HSE gives CrSI (Pmmn, orthorhombic) a calculated least direct gap of 1.52 eV.

HSE gives LaSnSbO6 (P6322, hexagonal) a calculated least direct gap of 5.27 eV.

HSE predicts that CuAlSnS4 (Imma, orthorhombic) has a calculated least direct gap of 1.52 eV.

HSE predicts that TlBSe2S (Cc) has a calculated least direct gap of 2.24 eV.